First-principles data

Crystal; System; Method; Remark; Transition level above valence band (+2/+1) [eV]; Transition level below conduction band (+2/+1) [eV]
monoclinic HfO2; complex formed by a Sr-on-Hf substitution and the O vacancy, on the O site with 3 Hf neighbours at a mean 2.08 Å, net spin 0 μB at charge +2 and 1 μB at charge +1, in a metastable form at charge +2; DD-r2SCAN; "may be a broken-symmetry spin state; one charge is never the lowest (negative U); the host itself traps this carrier about as well"; 0.78; 5.80